DFT results

an extra Li atom in amorphous Al2SiO5, charge +1, mean over cells' lowest sites by r2SCAN (remark: a learned potential made the glass) -> Q_B(Li) 0.92 e, total spin moment M_tot 0 μB
Au (Fm-3m), Li on Au's site at the top of the slip by 1/6[11-2] on (111) by r2SCAN -> Bader charge of Li at the site nearest the fault plane 0.88 e, d_min(Li–X) at the site nearest the fault plane, X = any neighboring atom 2.81 Å, net atomic charge of Li from Bader analysis, far from the fault 0.88 e, shortest interatomic distance to Li at a site far from the fault 2.875 Å, defect relaxation volume away from the fault, in the bulk-like region -3.8 Å^3